First-principles data

r2SCAN gives Mg₂SrSe₃ [#36] a density of 3.45 g/cm³, an energy above competing phases of 90 meV/atom and a cohesive energy of 3.82 eV/atom.

r2SCAN+rVV10 gives TiNa₂Se₂S [#59] a density of 3.53 g/cm³, an energy above competing phases of 9 meV/atom and a cohesive energy of 4.01 eV/atom.

r2SCAN gives LiLaBe4C4 [P4/mmm] a density of 4.23 g/cm³, an energy above competing phases of 163 meV/atom, a cohesive energy of 5.22 eV/atom and a states at Fermi level of 0.26 per eV per atom.

r2SCAN predicts that Ir₂CaBa₃O₉ [#164] has a density of 7.73 g/cm³, an energy above competing phases of 2 meV/atom, a cohesive energy of 5.40 eV/atom and a states at Fermi level of 0.16 per eV per atom.